{"compound": "AgAuN2O6", "space_group": "P2", "system": "pressure: 4 GPa", "method": "PBEsol", "lattice parameter a [Å]": 4.013, "lattice parameter b [Å]": 4.808, "c-axis length [Å]": 6.237, "theoretical density [g/cm^3]": 5.919, "mean NN distance [Å]": 1.469, "minimum first-shell distance around N [Å]": 1.262}
{"compound": "HgZn3STe3", "space_group": "R3m", "system": "biaxially strained by -0.75% in the (0001) plane", "method": "r2SCAN", "relative change in the (0001) interplanar spacing [%]": 0.488}
{"compound": "V2GaSi", "space_group": "P63/mmc", "system": "at the lattice parameters of Ta2GaSi", "method": "MS-PBEl", "average DOS within approximately ±0.2 eV of the Fermi level [states/eV per atom]": 1.029}
{"compound": "Cs3SbO4", "space_group": "Imm2", "method": "PET-MAD-S 1.6+D3(BJ) (machine-learned potential)", "remark": "without LO-TO splitting", "highest-frequency Γ mode without LO–TO splitting [cm⁻¹]": 741}